Calculated properties

FeSbTe in Pnma; PBEsol (remark: not the ground state); formation energy 0.33 eV atom⁻¹
Ga7N2P5 in I-4m2; r2SCAN; formation energy -0.38 eV atom⁻¹
ordered Sn0.5Si0.25Ge0.25 in P63mc; LDA (remark: doubtful: it includes the strain energy of another functional's geometry); formation energy 0.08 eV atom⁻¹
MgBeSi2As4 in I-4; PET-OMAD-S (machine-learned potential); formation energy -0.20 eV atom⁻¹
ordered ZnS0.25Te0.75 in Cm; LDA (remark: doubtful: it includes the strain energy of another functional's geometry); formation energy -0.47 eV atom⁻¹
KAlS2 in C2/c; LDA (remark: doubtful: it includes the strain energy of another functional's geometry); formation energy -1.41 eV atom⁻¹
In2Al4N3P3 in Cm; PET-OMAD-S (machine-learned potential); formation energy -0.35 eV atom⁻¹
Fe2Pd5 in C2/c; PET-OMat-S (machine-learned potential); formation energy -0.09 eV atom⁻¹
ScNi2Ge2 in I4/mmm; r2SCAN; formation energy -0.61 eV atom⁻¹
Hf2Ta2S3Se5 in Pm; rev-vdW-DF2; formation energy -1.19 eV atom⁻¹
Ti12HfIn3 in Imm2; SCAN+rVV10 (remark: doubtful: it includes the strain energy of another functional's geometry); formation energy -0.16 eV atom⁻¹
GaAl2AsSb2 in I-4m2; PBEsol; formation energy -0.20 eV atom⁻¹
SrPdIn3Ga in Cm; r2SCAN; formation energy -0.53 eV atom⁻¹
CsScMnBr6 in P312; HSE06; formation energy -1.82 eV atom⁻¹
TaRu3 in P63/mmc; HSE06; formation energy -0.26 eV atom⁻¹
Zr2TiGe2 in P4/mbm; LDA (remark: doubtful: it includes the strain energy of another functional's geometry); formation energy -0.85 eV atom⁻¹